Crystal; Space group; Case; Method; Sb IS vs. InSb [mm/s]; Sb quadrupole interaction eQV_zz [mm/s]; EFG Vzz (Sb) [×10²¹ V/m²]; Quadrupole asymmetry parameter for antimony
Pd6Ag5Sb; Immm; 121Sb Mössbauer effect; r²SCAN; 1.57; 2.81; -6.42; 0.60
Ba8SbP4; C2/m; 121Sb Mössbauer effect; r²SCAN+rVV10; 0.71; 6.71; -15.3; 0.14
Y6SbP2Te3; C2/m; 121Sb Mössbauer effect; r²SCAN+rVV10; 1.64; -1.17; 2.67; 0.80
Y6SbP2S3; C2/m; 121Sb Mössbauer effect; r²SCAN; 1.62; -0.58; 1.32; 0.64
AuSbS3; P21/c; 121Sb Mössbauer effect; r²SCAN+rVV10; -4.64; 13.17; -30.0; 0.19
Tl3PuSb2Se6; C2/m; 121Sb Mössbauer effect; r²SCAN+rVV10; -7.85; 1.11; -2.52; 0.16
RbSnSbSe3; P21/m; 121Sb Mössbauer effect; r²SCAN+rVV10; -8.19; 1.70; -3.88; 0.08
Li3Mg2SbS6; C2/m; 121Sb Mössbauer effect; r²SCAN; 3.10; -0.34; 0.78; 0.27